amorphous InGaZnO4 quenched at 270 K/ps, O atom (bonded to 2 In and 1 Ga; 3.27 Å from the defect) at interstitial H (charge +1; as a hydroxyl; nearest metals Ga at 2.4 Å, Ga at 2.6 Å, In at 2.7 Å, In at 2.8 Å and Ga at 2.9 Å) by HSE06 on r2SCAN geometries (remark: such values missed their lab check; a learned potential made the glass) → ¹⁷O C_Q 5.96 MHz